Simulation summary

When Sc8GeAs3Te4 (R-3m) is calculated with DFT (r2SCAN), the DOS(EF) is 0.42 per eV per atom.